formula	system	theory	remark	result
(101) surface of α-cristobalite SiO₂ with 4.9 Q³ silanols/nm²	band of the antisymmetric deformation of CH3 bonded to Si (6 modes per cell) at the reacting site before the step O-SiMe3* + SiH(NMe2)3 → O-SiH(NMe2)2* + SiMe3(NMe2) (earlier: SiMe3(NMe2) binds at O-H and loses NMe2 as HNMe2), lateral cell size 1.6 nm²	r²SCAN+rVV10	such values missed their lab check in r2SCAN+rVV10	lowest harmonic normal-mode frequency within the band 1434 1/cm; maximum harmonic wavenumber among the band's modes 1465 1/cm; harmonic vibrational frequency for an electric field normal to the surface 1460 1/cm; harmonic vibrational frequency (E ∥ surface) 1449 1/cm
β-Si₃N₄(0001) with 6.0 NH₂/nm² and 6.0 NH/nm²	band of the rock of NH2 bonded to Si (the 3rd highest in wavenumber of 3 such; one mode per cell) at the reacting site after the step N-HfCl(NH2)2* + NH3 → N-Hf(NH2)3* + HCl (earlier: HfCl4 binds at N-H and loses Cl as HCl, then NH3 replaces the grafted group's Cl with NH2, releasing HCl (twice)), lateral cell size 1.5 nm²	DFT-PBEsol	not checked against measurements; the product may have lower forms; less sure, as it couples to atoms that were held; rough, from few k-points	I_IR per cell (in-plane, x + y) 180 km/mol
aqueous-phase oxidation of the Ge-Ge bond of Ge(OH)₃-GeH₃ (Ge cluster model) by H₂O₂ + HCl	3 extra explicit H2O, preassociated etchant at 1 mol/L, multistep oxidation	ωB97M-V/C-PCM//B3LYP-D4	this method missed its lab check; the change with temperature is unreliable; a lower path may exist; ωB97M-V's barriers for Ge and SiGe are far above those from measured etch rates	common logarithm of the transition-state theory (TST) rate per bond per second with 1 molar pre-associated etchant at 80 °C -3.7
reaction Ir(C2H4)2(acac)* → Ir(C2H4)2* + acac* on Ir(111) precovered with 15.5 Zn per nm²	1.61 nm² cell, acac: acetylacetonate	RPBE//rev-vdW-DF2	the barrier may be far too high, as the path may not begin at the reactant's lowest pose; the saddle is mainly another motion than the bond's breaking; the reactant is unbound in this method, so this means little	activation barrier relative to the adsorbed reactant 1.79 eV
single TaOCl₂ sheet adopting the NbOI₂ crystal structure	optimized after seeding polar displacements	DFT (LDA)	not checked against measurements; it has no polar well	repeat distance along the metal-oxygen chains 3.819 Å; cell length along the halogen-bridged axis 6.543 Å; thickness measured from the bottom atomic plane to the top atomic plane 3.87 Å; metal dimerization d_long − d_short across the halogen bridges 0.777 Å
amorphous 2:1:3 indium-gallium-zinc oxide	O atom (bonded to 1 In, 1 Ga and 2 Zn; 2.54 Å from the defect) at interstitial H (charge -1; as H on metal; nearest metals Zn at 1.7 Å, Zn at 1.7 Å, Zn at 2.6 Å, Zn at 2.7 Å and Zn at 3.0 Å)	HSE06 on r²SCAN geometries	such values missed their lab check; a learned potential made the glass; usually not the lowest form at this charge; includes a lasting rearrangement of the glass	C_Q(¹⁷O) -2.90 MHz
the gas-phase protolysis MoOCl3 + HCOOH → MoO(HCOO)Cl2 + HCl	-	CCSD(T)//ωB97X-D3(BJ)	the same calculation in ωB97M-V missed its lab check on transition metals' reaction enthalpies	Δ_rH(298 K) -30.5 kJ mol⁻¹
pristine Rh(111)	band of the O-H stretch of OH bonded to three Rh (one mode per cell) at the reacting site after the step H2O → OH* + H* (H2O dissociates at a bond to H), lateral cell size 1.0 nm²	r²SCAN+rVV10	not checked against measurements; the product may have lower forms	infrared intensity per cell for polarization perpendicular to the surface 49 km/mol
unpassivated clean GaSb(110) surface	reaction GeH4(g) → GeH3* + H* (dissociative adsorption; GeH3 goes to the Ga atom and H to the Sb atom) at two bonded surface atoms (bare Ga and bare Sb), 1.58 nm² slab cell	HSE06-D3(BJ)//r²SCAN+rVV10	not checked against measurements	pre-reaction adsorption energy, negative when bound -0.47 eV; energy change on going from the separated reactants to the product -0.19 eV; best-site reaction energy, separated reactants to product (best of the sites found) -0.82 eV
aqueous protolysis reaction [Ru(C₃H₄N₂)₂(H₂O)₄]³⁺ ⇄ [Ru(C₃H₄N₂)₂(OH)(H₂O)₃]²⁺ + H⁺	ligand, in any protonation state: imidazole	ωB97M-V/C-PCM//B3LYP-D4 with no outer waters and a literature proton hydration energy	the same calculation in ωB97M-V/SMD missed its lab check	pK_a at 25 °C -11.5
added Li atom in a-TaB₂	initially placed in the largest voids and relaxed, averaged over sites	DFT-r2SCAN	not checked against measurements; a learned potential made the glass; the glass settled further at some sites	solution energy referenced to bulk Li -0.15 eV
AlN:Sb (8.33 cat%), layered hexagonal structure with the layers fixed flat	no applied stress, one SQS realization with cell contents Al₄₄Sb₄N₄₈	r²SCAN+rVV10	not checked against measurements	relative energy with respect to the wurtzite phase 299.5 meV per formula unit